Calculated properties

[PBE0@PBE] rhombohedral Ga2AlInO6 (space group R3), +3% uniaxial strain along [1-100]: calculated smallest direct gap = 4.669 eV
[r²SCAN] monoclinic Al5GaP6 (space group Cm) (remark: doubtful): mean electron effective mass = 0.33 electron masses
[GGA-PBEsol] orthorhombic Ti2LaKO6 (space group Amm2): calculated smallest direct gap = 2.471 eV
[LDA] tetragonal Al4AsSb3 (space group P-4m2): hole mass (harmonic mean over directions) = 0.150 m_e
[GGA-PBE] orthorhombic TaTiN2O (space group Fmmm): density of states within about 0.2 eV of the Fermi level = 0.460 states/eV per atom, spin polarisation near the Fermi level = 87.84 %, largest spin moment on one atom = 0.879 μB
[WC] triclinic ZrHf3Ba4S12 (space group P-1), -2% uniaxial strain along [001]: calculated smallest direct gap = 1.086 eV
[MACE-MPA-0 (machine-learned potential)] orthorhombic Zr2PbBaO6 (space group Pmm2), +1.5% biaxial strain in the (100) plane: energy relative to the unstrained cell = 5.106 meV/atom, mean in-plane stress, positive in tension = 3.340 GPa
[SevenNet-l3i5 (machine-learned potential)] LaWSb3 (space group Pbcm): lowest optical phonon at the zone centre (negative if imaginary) = 18.06 cm⁻¹
[SCAN] trigonal titanium orthosilicate (TiSiO4) (space group P-3m1), on the lattice of GeSiO4: hole mass (harmonic mean over directions) = 1.159 m_e
[r²SCAN] tetragonal SnEuO2Cl2 (space group P4mm) (remark: doubtful): density of states within about 0.2 eV of the Fermi level = 0.596 states/eV per atom, spin polarisation near the Fermi level = 58.69 %
[r2SCAN+rVV10] orthorhombic Sn2Au3Cu3 (space group Amm2) (remark: doubtful: it includes the strain energy of another functional's geometry): formation energy = 0.02 eV per atom
[PET-OMAD-S (machine-learned potential)] monoclinic Ti3NbO8 (space group P2/m), +1.5% shear strain between [010] and [001]: energy relative to the unstrained cell = 0.780 meV/atom, shear stress = 1.574 GPa
[HSE06] ilmenite-type CoMnO3: net magnetic moment = 0.00 μB per atom [experimental value: saturation moment per atom = 0.144 μB (ilmenite, extrapolated to 0 K and infinite field)]
[SevenNet-l3i5 (machine-learned potential)] NaSnS2 (space group P4/mmm): energy relative to the R-3m order = 26.71 meV/atom
[rigid-ion Morse (force field)] anatase-type tin(IV) oxide, +2.4% biaxial strain in the (001) plane, other dimensions held: energy relative to the unstrained cell = 20.58 meV/atom, mean in-plane stress, positive in tension = 9.672 GPa
[GLLB-SC] B1 magnesium monoxide, +1.5% uniaxial strain along [110]: mean electron effective mass = 0.40 electron masses